Calculated properties

We ran r2SCAN meta-GGA on an O atom (bonded to 2 In and 1 Ga; 3.56 Å from the defect) at interstitial H (charge -1; as H on metal; nearest metals Ga at 1.6 Å, Ga at 2.1 Å, Zn at 3.3 Å, In at 3.3 Å and Ga at 3.3 Å) in InGaZnO₄ with an amorphous structure (remark: such values missed their lab check; a learned potential made the glass; usually not the lowest form at this charge) and found that its ¹⁷O quadrupolar coupling constant C_Q is 4.40 MHz and its asymmetry η_Q of the quadrupole coupling tensor is 0.54.